When an O atom (bonded to 2 Ga and 1 Zn; 3.68 Å from the defect) at an O vacancy (charge +2; the missing O was bonded to 1 Ga and 3 Zn; nearest metals Zn at 2.2 Å, Zn at 2.4 Å, Zn at 2.8 Å, Ga at 2.9 Å and Ga at 3.1 Å) in amorphous Ga-Zn mixed oxide with a molar Ga-to-Zn ratio of 1:5 is calculated with r2SCAN meta-GGA (remark: not checked against measurements; a learned potential made the glass; includes a lasting rearrangement of the glass; without the cell's charged background, about 0.2 eV higher per unit of positive charge; with the core hole its sign may differ), the initial-state O 1s binding-energy shift (relative to its element's mean in the defect-free film) is 0.16 eV and the initial-state O 1s binding-energy shift (relative to the same atom without the defect) is 0.15 eV.

When an O atom (bonded to 3 In; 2.50 Å from the defect) at interstitial H (charge +1; as a hydroxyl; nearest metals In at 2.6 Å, In at 2.6 Å, In at 2.6 Å, In at 2.7 Å and Zn at 2.8 Å) in amorphous In-Zn mixed oxide with a molar In-to-Zn ratio of 2:1 is calculated with r2SCAN meta-GGA (remark: not checked against measurements; a learned potential made the glass; includes a lasting rearrangement of the glass; without the cell's charged background, about 0.2 eV higher per unit of positive charge; with the core hole its sign may differ), the initial-state O 1s binding-energy shift (relative to its element's mean in the defect-free film) is -0.01 eV and the initial-state O 1s binding-energy shift (relative to the same atom without the defect) is -0.24 eV.

We ran r2SCAN meta-GGA on an O atom (bonded to 2 Ga and 1 Zn; 3.73 Å from the defect) at interstitial H (charge +1; as a hydroxyl; nearest metals Ga at 2.3 Å, Zn at 2.4 Å, Ga at 2.4 Å, Ga at 2.6 Å and Zn at 2.7 Å) in amorphous Ga-Zn mixed oxide with a molar Ga-to-Zn ratio of 1:2 (remark: not checked against measurements; a learned potential made the glass; without the cell's charged background, about 0.2 eV higher per unit of positive charge; with the core hole its sign may differ) and found that its initial-state O 1s binding-energy shift (relative to its element's mean in the defect-free film) is 0.26 eV and its initial-state O 1s binding-energy shift (relative to the same atom without the defect) is 0.22 eV.

We ran r2SCAN meta-GGA on an O atom (bonded to 3 Ga; 2.87 Å from the defect) at interstitial H (charge -1; as H on metal; nearest metals Ga at 1.6 Å, Ga at 2.3 Å, Ga at 2.4 Å, Ga at 2.9 Å and In at 3.2 Å) in amorphous In-Ga mixed oxide with a molar In-to-Ga ratio of 1:5 (remark: not checked against measurements; a learned potential made the glass; usually not the lowest form at this charge; without the cell's charged background, about 0.2 eV higher per unit of positive charge; with the core hole its sign may differ) and found that its initial-state O 1s binding-energy shift (relative to its element's mean in the defect-free film) is -0.36 eV and its initial-state O 1s binding-energy shift (relative to the same atom without the defect) is -0.16 eV.

We ran r2SCAN meta-GGA on an O atom (bonded to 2 In and 1 Ga; 3.10 Å from the defect) at an O vacancy holding two H (charge +2; as one H on metal and a hydroxyl; the missing O was bonded to 1 In, 1 Ga and 1 Zn; nearest metals Ga at 1.7 Å, In at 2.3 Å, Zn at 2.4 Å, In at 3.3 Å and Zn at 3.4 Å) in amorphous In-Ga-Zn-O (In:Ga:Zn = 2:1:2) (remark: not checked against measurements; a learned potential made the glass; without the cell's charged background, about 0.2 eV higher per unit of positive charge; with the core hole its sign may differ) and found that its initial-state O 1s binding-energy shift (relative to its element's mean in the defect-free film) is 0.15 eV and its initial-state O 1s binding-energy shift (relative to the same atom without the defect) is 0.17 eV.

When an O atom (bonded to 3 Ga; 3.97 Å from the defect) at an O vacancy holding two H (charge +2; as one H on metal and a hydroxyl; the missing O was bonded to 3 Ga; nearest metals Ga at 1.8 Å, Ga at 1.8 Å, Ga at 2.3 Å, Ga at 2.9 Å and Ga at 3.3 Å) in amorphous Ga$_2$O$_3$ is calculated with r2SCAN meta-GGA (remark: not checked against measurements; a learned potential made the glass; without the cell's charged background, about 0.2 eV higher per unit of positive charge; with the core hole its sign may differ), the initial-state O 1s binding-energy shift (relative to its element's mean in the defect-free film) is 0.75 eV and the initial-state O 1s binding-energy shift (relative to the same atom without the defect) is -0.04 eV.

When an O atom (bonded to 2 In, 1 Ga and 1 Zn; 2.41 Å from the defect) at an O vacancy holding one H (charge -1; as H on metal; the missing O was bonded to 3 In; nearest metals In at 1.7 Å, In at 1.8 Å, In at 2.2 Å, Zn at 3.1 Å and In at 3.2 Å) in amorphous InGaZnO$_4$ is calculated with r2SCAN meta-GGA (remark: not checked against measurements; a learned potential made the glass; it may ionize in a larger cell; metals trap two of the electrons, and in HSE06 such forms are almost never as stable as charge +1; without the cell's charged background, about 0.2 eV higher per unit of positive charge; with the core hole its sign may differ), the initial-state O 1s binding-energy shift (relative to its element's mean in the defect-free film) is 0.18 eV and the initial-state O 1s binding-energy shift (relative to the same atom without the defect) is -0.17 eV.

When an O atom (bonded to 3 Ga and 1 Zn; to 2 Ga and 1 Zn without the defect; 3.31 Å from the defect) at an O vacancy (charge 0; the missing O was bonded to 1 In and 2 Ga; nearest metals Ga at 1.8 Å, In at 1.8 Å, Ga at 2.8 Å, Ga at 3.3 Å and Zn at 3.3 Å) in amorphous In-Ga-Zn-O (In:Ga:Zn = 1:3:2) is calculated with r2SCAN meta-GGA (remark: not checked against measurements; a learned potential made the glass; with the core hole its sign may differ), the initial-state O 1s binding-energy shift (relative to its element's mean in the defect-free film) is 0.16 eV and the initial-state O 1s binding-energy shift (relative to the same atom without the defect) is -0.15 eV.